Computed values

amorphous In-Ga mixed oxide with a molar In-to-Ga ratio of 2:1, O atom (bonded to 3 In and 1 Ga; 3.99 Å from the defect) at an O vacancy (charge 0; the missing O was bonded to 3 In; nearest metals In at 1.7 Å, In at 2.0 Å, In at 2.2 Å, In at 3.2 Å and In at 3.3 Å)
functional: HSE06 on r2SCAN geometries
remark: such values missed their lab check; a learned potential made the glass
¹⁷O quadrupolar coupling constant C_Q: -2.13 MHz

amorphous indium gallium zinc oxide with an atomic ratio of In:Ga:Zn = 5:1:6, O atom (bonded to 2 In and 2 Zn; 3.45 Å from the defect) at an O vacancy with one H 2.0 Å away (charge -1; as H on metal; the missing O was bonded to 1 In, 1 Ga and 1 Zn; the metals nearest to the vacant site are Zn at 1.6 Å, Ga at 1.7 Å, In at 2.3 Å, Zn at 3.4 Å and In at 3.4 Å)
functional: r²SCAN
remark: such values missed their lab check; a learned potential made the glass; it may ionize in a larger cell; metals trap two of the electrons, and in HSE06 such forms are almost never as stable as charge +1
¹⁷O quadrupolar coupling constant C_Q: 2.39 MHz
quadrupolar asymmetry parameter ηQ: 0.70

am-In2O3, O atom (bonded to 4 In at 2.10 to 2.31 Å) (the higher in coupling of 2 such), defect-free, quenched sample 5
functional: r²SCAN
remark: such values missed their lab check; a learned potential made the glass
¹⁷O quadrupolar coupling constant C_Q: 3.56 MHz
quadrupolar asymmetry parameter ηQ: 0.47

amorphous In-Zn mixed oxide with a molar In-to-Zn ratio of 1:2, O atom (bonded to 4 In; 3.76 Å from the defect) at an O vacancy holding two H (charge +2; as one H on metal and a hydroxyl; the missing O was bonded to 1 In and 3 Zn; nearest metals Zn at 1.7 Å, In at 1.9 Å, Zn at 2.2 Å, Zn at 2.7 Å and In at 3.3 Å)
functional: r²SCAN
remark: such values missed their lab check; a learned potential made the glass
¹⁷O quadrupolar coupling constant C_Q: 1.86 MHz
quadrupolar asymmetry parameter ηQ: 0.62